Computed values

We ran HSE on K2Zr(AsO4)2 [P-3] and found that its calculated band gap Eg is 6.20 eV. When C6H6N6S [P21/c] is calculated with HSE, the calculated band gap Eg is 4.77 eV. We ran HSE on Ca3Th2UN6 [C2/m] and found that its calculated band gap Eg is 0.00 eV. When K2W3O9(TeO3) [P21/c] is calculated with HSE, the calculated band gap Eg is 3.82 eV. We ran r²SCAN on Pd6Au5Zn [Cmmm] and found that its calculated band gap Eg is 0.00 eV. We ran HSE on SrZn3(CO3)4 [R32] and found that its calculated band gap Eg is 5.97 eV. We ran HSE on Ge2TeSe [Pmc21] and found that its calculated band gap Eg is 0.47 eV. When YAl2B28 [P1] is calculated with r²SCAN, the calculated band gap Eg is 0.16 eV. When Na3VO4·3H2O [R3] is calculated with GW (G₀W₀@r²SCAN), the calculated band gap Eg is 7.11 eV. We ran HSE on Ni(PF6)2 [P-1] and found that its calculated band gap Eg is 6.36 eV. When YbFe4Cm3O12 [Pm] is calculated with r²SCAN+U, the calculated band gap Eg is 0.34 eV. We ran HSE on SrI2-type europous iodide and found that its calculated band gap Eg is 3.51 eV.